formula & space group & system & method & remark & result \\
\hline
hexagonal gold zinc arsenide (AuZnAs) & No. 186 & - & PET-OMat-S (machine-learned potential) & - & ΔE$_f$ -0.1 eV atom⁻¹ \\
rhombohedral lithium gold bromide (LiAuBr$_2$) & No. 166 & - & SevenNet-0 (machine-learned potential) & - & average volume per atom 29 Å³ per atom \\
trigonal ordered In$_{0.5}$Ga$_{0.5}$P & No. 156 & (0001) in-plane biaxial strain of +1.5% & MACE-MPA-0 (machine-learned potential) & - & energy difference ΔE with respect to the unstrained lattice 4.586 meV/atom; average in-plane normal stress (+ tensile, − compressive) 2.009 GPa \\
hexagonal Ta-Zn compound TaZn$_3$ & No. 187 & - & DFT (r2SCAN) & - & bulk modulus B 119 GPa \\
hexagonal U-Pt-Al compound UPt$_2$Al$_3$ & No. 191 & - & DFT (LDA) & not the ground state & magnetic moment 0.3 μB/atom \\
tetragonal Fe-Mn-Pd-Ni compound Fe$_4$MnPd$_2$Ni & No. 123 & - & DFT-PBEsol & - & electronic density of states near the Fermi level (within about 0.2 eV) 0.817 states/eV per atom; electron spin polarization in an energy window around E$_F$ -54.02 %; highest spin moment of any atom 3.324 Bohr magnetons; MAE (positive for easy axis) 0.073 meV/atom; MAE density (easy axis if positive) 0.936 MJ/m³; atomic orbital magnetic moment (most magnetic element) 0.009 Bohr magnetons \\
rhombohedral potassium bismuth hafnium oxide (KBiHf$_2$O$_6$) & No. 146 & - & DFT (r2SCAN) & - & hole conductivity effective mass (directional harmonic mean) 3.204 m_e; median photon energy of the optical transitions 7.491 eV \\
MgGeAs2 & I-42d & at 1 GPa & AK13 & - & hole conductivity effective mass (directional harmonic mean) 0.313 m_e \\
monoclinic zirconium platinum silicide (Zr$_3$Pt$_2$Si$_4$) & No. 12 & (010) in-plane biaxial strain of +0.75% & revTPSS & - & electronic density of states near the Fermi level (within about 0.2 eV) 0.297 states/eV per atom; energy difference ΔE with respect to the unstrained lattice 1.429 meV/atom; average in-plane normal stress (+ tensile, − compressive) 1.778 GPa \\
rhombohedral GeSi$_6$C$_3$ & No. 160 & under an applied pressure of 3 GPa & rev-vdW-DF2 & - & electronic density of states near the Fermi level (within about 0.2 eV) 0.285 states/eV per atom \\
orthorhombic molybdenum arsenide (MoAs$_2$) & No. 36 & (001) in-plane biaxial strain of +2% & r2SCAN-L & - & electronic density of states near the Fermi level (within about 0.2 eV) 0.217 states/eV per atom; energy difference ΔE with respect to the unstrained lattice 11.60 meV/atom; average in-plane normal stress (+ tensile, − compressive) 5.232 GPa \\
ScP & P63/mmc & - & OFR2 & - & electronic density of states near the Fermi level (within about 0.2 eV) 0.142 states/eV per atom \\
orthorhombic gold cadmium mercury bromide (Au$_4$CdHgBr$_8$) & No. 38 & constrained to the Ag$_4$CdHgBr$_8$ lattice & hybrid DFT (HSE06) & - & computed energy band gap 2.0 eV \\
orthorhombic calcium silver zinc silicide (CaAgZnSi$_2$) & No. 22 & F222 site ordering & AM05 & - & electronic density of states near the Fermi level (within about 0.4 eV) 0.213 states/eV per atom \\
β-PbO & Pbcm & +0.8% uniaxial strain along [001] & r2SCAN+D3(BJ) & - & energy difference ΔE with respect to the unstrained lattice 0.313 meV/atom; uniaxial stress (tension positive) 0.700 GPa \\
trigonal barium scandium aluminum oxide (Ba$_2$ScAl$_3$O$_8$) & No. 143 & - & OFR2 & - & average volume per atom 16 Å³ per atom \\